Task: estimate the r2SCAN-L result for InAl4GaSe5S (space group Cm) (remark: doubtful: it includes the strain energy of another functional's geometry).
Answer: InGa$_5$Se$_5$S–InAl$_5$Se$_5$S mixing energy (Cm endmembers as reference) -10.78 meV per atom

Q: What does LDA give for InAl$_3$Ga$_2$Se$_5$S (space group No. 8) (remark: doubtful: it includes the strain energy of another functional's geometry)?
A: The InGa$_5$Se$_5$S–InAl$_5$Se$_5$S mixing energy (Cm endmembers as reference) is -15.36 meV per atom.